Computed values

Compound  Symmetry  System  Theory  Remark  Result
an N vacancy with added S near the interface of Si3N4 on Si(001)  -  0.1 Å into the Si from interface 1  HSE  one site in one model; shallow levels aren't counted  stable charge across the gap of Si 1 e
amorphous InGaZnO4 of low density (5.24 g/cm³)  -  Zn atom (bonded to 4 O at 1.88 to 2.43 Å), defect-free, quenched sample 3  LAK on r²SCAN geometries  such values missed their lab check; a learned potential made the glass  quadrupole coupling C_Q of ⁶⁷Zn 42.2 MHz
the reaction C2H5* + O* → CH3CH* + OH* on Ru(0001)  -  -  RPBE//rev-vdW-DF2  -  activation barrier from the separately adsorbed reactants 1.38 eV
β-Si3N4(0001) surface with 6.0 OH/nm² and 6.0 NH/nm²  -  recoil ejection of N from the surface, momentum imparted along the outward normal to N lying 1.18 Å below the uppermost atom and held to the surface by 3 N-Si bonds, 1.50 nm² surface cell at 0 K  HSE06 on r²SCAN geometries  not checked against measurements  frozen-atom removal energy (to take neutral N far away with every atom frozen) 11.70 eV
clean TiN(100)  -  MoO2Cl2 adsorbed on a full inhibitor layer of hexamethyldisilazane (bound by SiMe3(NHSiMe3) → Si2C6H18N* + ½ H2; 1.7 per nm²), A = 1.78 nm² per cell  optB88-vdW//r²SCAN+rVV10  not checked against measurements; its electronic state is in doubt  molecular adsorption energy (negative if bound) -3.29 eV
ligand redistribution In(CH3)3(g) + SiH(CH3)3(g) → InH(CH3)2(g) + Si(CH3)4(g)  -  -  ωB97M-V//ωB97X-D3(BJ)  not checked against measurements  activation enthalpy at 298 K (from separated reactants, singlet path) 128.8 kJ/mol
gas-phase ion-pair formation e⁻ + Rh(EtCp)(C2H4) → Rh(C2H4)⁺ + EtCp⁻ + e⁻  -  -  B2GP-PLYP-D3(BJ)//ωB97X-D3(BJ)  not checked against measurements  thermochemical threshold energy at 0 K 9.05 eV
zinc-blende SiGe  F-43m, #216  O interstitial, an ordered alloy, charge 0, Cs symmetry, local vibrational mode: the highest of 2, mainly a stretch of Si-O  r²SCAN  -  isotope shift of the harmonic wavenumber (¹⁸O in place of ¹⁶O at the defect's O) -45.4 cm-1; isotope shift of the harmonic wavenumber (³⁰Si in place of ²⁸Si at a Si 1.61 Å from the defect's O) -7.1 cm-1